First-principles data

the silver–tantalum neutral-atom pair in isolation (b = 0 trajectory on the lowest electronic state found, as a function of relative translational energy) was studied in scalar-relativistic PBE0 (remark: not checked against measurements; lacks spin-orbit coupling, which matters here), where its r_min at 1 eV equals 2.058 Å, its r_min at 3 eV equals 1.926 Å, its r_min at 10 eV equals 1.700 Å, its r_min at 30 eV equals 1.459 Å and its r_min at 100 eV equals 1.191 Å.
Within LAK on r2SCAN geometries, InGaZnO4 (R3m) with Si on 25% of the Ga sites (3.1×10²¹ cm⁻³) (crystal with Ga and Zn in separate layers, periodic array of neutral dopants, at the undoped r2SCAN lattice, no spin-orbit coupling) (remark: not checked against measurements) is found to have an εF − εc for rigid undoped-host bands at matched electron concentration of 1.952 eV and a DOS at the Fermi level in the rigid-band approximation (undoped host, same electron density) of 3.4e+21 per eV per cm³.
the surface reaction CH3CHC(O)CCHC* + O* ⟶ CH2CHC(O)CCHC* + OH* on the Mo(110) slab was studied in RPBE//rev-vdW-DF2 (remark: not checked against measurements), where its reaction energy with each species adsorbed separately equals 0.80 eV.
Within ωB97M-V//ωB97X-D3(BJ), the gas-phase dissociation AlF3(py)⁺ → AlF3 + pyridine⁺ (py: pyridine) (remark: not checked against measurements) is found to have an energy change on dissociation at 0 K of 0.39 eV.
Within DFT-r2SCAN, an O atom (bonded to 3 In and 1 Zn; 3.64 Å from the defect) at an O vacancy (charge +2; the missing O was bonded to 3 In; nearest metals In at 2.2 Å, In at 2.9 Å, In at 3.0 Å, Zn at 3.1 Å and Ga at 3.6 Å) in amorphous phase of In-Ga-Zn-O with 2:1:2 cation stoichiometry (remark: not checked against measurements; a learned potential made the glass; without the cell's charged background, about 0.2 eV higher per unit of positive charge; with the core hole its sign may differ) is found to have an initial-state O 1s core-level binding energy shift relative to the O average in the defect-free film of -0.52 eV and a defect-induced initial-state shift in the O 1s binding energy of the same atom of -0.34 eV.
the gas-phase reaction MoMe6 + H2O → MoMe5(OH) + CH4 was studied in CCSD(T)//PBE0-D3(BJ) (remark: not checked against measurements; the barrier from the reactants' complex may be much higher), where its apparent enthalpy barrier of the single step at 298 K, relative to infinitely separated reactants equals 56.4 kJ/mol.
Within DFT-r2SCAN, the C impurity in a Σ5(001) twist boundary of FCC Rh (interstitial, 1.38 solute atoms/nm²) is found to have a shortest C–Rh interatomic distance of 1.98 Å, a carbon solute charge by Bader partitioning of -0.57 e and a dilation normal to the GB plane relative to the clean GB of 0.06 Å.
the gas-phase dissociative electron attachment e⁻ + iPr-fmd → (CH3)2CHNCHNC(CH3)2 + H⁻ (parent molecule: the neutral radical of the N,N'-diisopropylformamidinato ligand) was studied in CCSD(T)//ωB97X-D3(BJ) (remark: not checked against measurements), where its thermodynamic threshold (T = 0 K) equals 0.68 eV.